* antipolar Pbca phase of Hf₀.₅Zr₀.₅O₂ with 6.25% Ce substitution on the cation sublattice, polar-phase (111) in-plane lattice, ε_∥ = -3%, this phase in its lowest-energy epitaxial orientation, single quasirandom Hf₁₅Zr₁₅Ce₂O₆₄ supercell: HSE06 on r2SCAN+rVV10 geometries (remark: not checked against measurements) energy relative to the polar Pca21 film -8.8 meV per formula unit
* Pca2₁ HfO₂ with 6.25% Si on the cation sites, polar-phase (111) in-plane lattice, ε_∥ = +2%, this phase in its lowest-energy epitaxial orientation, single quasirandom Hf₃₀Si₂O₆₄ supercell: r2SCAN+rVV10 (remark: not checked against measurements; the polar phase is strongly distorted; the best-oriented polar phase is strongly distorted) energy relative to the polar Pca21 film 0.0 meV per formula unit
* tetragonal (P42/nmc) HfO2 with Mg on 3.12% of the cation sites and compensating vacancies on 1.56% of the O sites, clamped to the polar phase's (001) plane at -2% biaxial strain, in its own lowest orientation, one quasi-random Hf31MgO63 cell: LDA (remark: the same calculation in r2SCAN+rVV10 missed its lab check) energy relative to the polar Pca21 film 41.7 meV per formula unit
* vacancy-compensated Sc-doped Hf₀.₅Zr₀.₅O₂ (monoclinic, P21/c) with 6.25% Sc on cation sites and 1.56% vacancies on O sites, polar-phase (001) in-plane lattice, ε_∥ = -1%, this phase in its lowest-energy epitaxial orientation, single quasirandom Hf₁₅Zr₁₅Sc₂O₆₃ supercell: HSE06 on r2SCAN+rVV10 geometries (remark: not checked against measurements) energy relative to the polar Pca21 film -51.5 meV per formula unit